First-principles data

CHCOH* → COH* + CH* on Ni(111) by optB88-vdW//rev-vdW-DF2 (remark: the same calculation in rev-vdW-DF2 missed its lab check) => activation energy from the adsorbed reactant 0.96 eV, TS energy vs. gas-phase reactant -2.17 eV
breakup of surface-bound CNH into an adsorbed CN fragment and one hydrogen adatom on the scandium/silicon-terminated (010) face of ScSi (c the shortest axis, b the longest) by optB88-vdW//rev-vdW-DF2 (remark: the same calculation in rev-vdW-DF2 missed its lab check) => activation energy from the adsorbed reactant 1.08 eV
reaction Ni(CH2CHCH2)(Cp)* → Ni(cyclo[CCHCHCHCH])(CH2CHCH2)* + H* on Al/Ni-terminated NiAl(110) precovered with 2.1 CH2CHCH2 per nm², cell cross-section 0.94 nm^2 by r2SCAN+rVV10//rev-vdW-DF2 (remark: the same calculation in rev-vdW-DF2 missed its lab check on clean surfaces' barriers) => activation energy from the adsorbed reactant 1.21 eV, TS energy vs. gas-phase reactant 0.42 eV, change in transition-state energy from the clean surface, with both energies relative to the gas 0.40 eV
the reaction MoNCl3* → MoCl3* + N* on Mo/N-terminated β-Mo2N(001) by RPBE//rev-vdW-DF2 (remark: a lower path, on which other bonds change too, may exist; a much lower path may exist) => activation energy from the adsorbed reactant 2.04 eV
cyclo[CCH₂CH₂CHCH(O)CH₂CH₂CH]_ads → cyclo[CCCH₂CH₂CH(O)CHCH₂CH₂]_ads + H_ads at the iridium (211) surface by RPBE//rev-vdW-DF2 => activation energy from the adsorbed reactant 0.35 eV
reaction Rh(cyclo[CCH2CH2CHCHCH2CH2CH])(EtCp)* → Rh(EtCp)* + cyclo[CCH2CH2CHCHCH2CH2CH]* on Rh(211) by RPBE//rev-vdW-DF2 (remark: the saddle is mainly another motion than the bond's breaking) => activation energy from the adsorbed reactant 1.00 eV
surface dissociation step Al(C₂H₅)F₂* + * → Al(C₂H₅)F* + F* on Al/Rh-terminated RhAl(110) by optB88-vdW//rev-vdW-DF2 (remark: the same calculation in rev-vdW-DF2 missed its lab check) => activation energy from the adsorbed reactant 0.65 eV, TS energy vs. gas-phase reactant -1.38 eV
surface dissociation step CH₃CH(CH₃)N* + * → CH₃C(CH₃)N* + H* on Ni/Si-terminated NiSi(111) by RPBE//rev-vdW-DF2 => activation energy from the adsorbed reactant 0.56 eV
SiH₂I* → SiH₂* + I* on the Si-terminated CoSi₂(111) surface by optB88-vdW//rev-vdW-DF2 (remark: the same calculation in rev-vdW-DF2 missed its lab check) => activation energy from the adsorbed reactant 0.09 eV
reaction Mo(cyclo[C(CHCH3)CHCHCHCHCH])(PhEt)* → Mo(PhEt)* + cyclo[C(CHCH3)CHCHCHCHCH]* on Mo(321), PhEt: ethylbenzene by rev-vdW-DF2 (remark: this method missed its lab check; close to its periodic image, so may depend on the cell's size; only an estimate, as no saddle converged) => activation energy from the adsorbed reactant 1.87 eV
reaction Ru(Cp)* → Ru* + (Cp)* on Ru(0001) by optB88-vdW//rev-vdW-DF2 (remark: the same calculation in rev-vdW-DF2 missed its lab check; DFT didn't follow the whole path) => activation energy from the adsorbed reactant 0.97 eV
the reaction SiClCH3* → CH3* + SiCl* on Si-terminated C49-TiSi2(021) (axes a < c < b) by r2SCAN+rVV10//rev-vdW-DF2 (remark: the same calculation in rev-vdW-DF2 missed its lab check) => activation energy from the adsorbed reactant 1.24 eV
SiCl₂I(ads) → SiClI(ads) + Cl(ads) on Si-terminated tetragonal WSi₂(112) by r2SCAN+rVV10//rev-vdW-DF2 (remark: the same calculation in rev-vdW-DF2 missed its lab check; the saddle has no imaginary mode on a rigid slab) => activation energy from the adsorbed reactant 0.11 eV
PO* → O* + P* on the Si-terminated PtSi(011) surface (b < a < c setting) by optB88-vdW//rev-vdW-DF2 (remark: the same calculation in rev-vdW-DF2 missed its lab check) => activation energy from the adsorbed reactant 0.99 eV
CH₂CCH₂* → CH₂C* + CH₂* on Cu(111) by rev-vdW-DF2 (remark: this method missed its lab check) => activation energy from the adsorbed reactant 1.29 eV, TS energy vs. gas-phase reactant 0.66 eV
SiClF₂* → SiClF* + F* step on ruthenium/silicon-terminated CsCl-type RuSi(110) by optB88-vdW//rev-vdW-DF2 (remark: the same calculation in rev-vdW-DF2 missed its lab check) => activation energy from the adsorbed reactant 1.11 eV